Simulation summary

Compound	Case	Theory	Largest Cl-Mo-O angle [degrees]
gaseous MoCl4(OH)⁻	triplet, anion of: tetrachloro(hydroxo)molybdenum	ωB97X-D3(BJ)	119
gaseous MoCl3(OiPr)⁺	doublet, cation of: trichloro(isopropoxo)molybdenum	ωB97X-D3(BJ)	118